Calculated properties

Rb₂CuMnCl₆ [C2]
functional: r2SCAN+U+rVV10
formation energy: -1.65 eV per atom

SrRuRhZn₃ [P6/mmm]
functional: r²SCAN
formation energy: -0.25 eV per atom

LiSnS₂ [R3̄m]
functional: GGA-PBE
formation energy: -0.72 eV per atom

LaTiSe₃ [Cmcm]
functional: r²SCAN
formation energy: -1.84 eV per atom